Within LDA on r²SCAN+rVV10 geometries, a shorted FeCAP made of (001)-oriented Pca21 Hf<sub>0.5</sub>Zr<sub>0.5</sub>O<sub>2</sub> and W(110) electrodes (8 cation planes thick, ordered alloy, bcc W strained to fit the film, abrupt single-domain model, polarization counted from cubic fluorite, with Mo in place of all the outermost cations and 1 O added for each outermost cation at its top interface, polarized away from the top interface) (remark: not checked against measurements; sensitive to spin) is found to have a ΔΦ<sub>Bn</sub> (top interface, vs. stoichiometric interface) of 0.61 eV.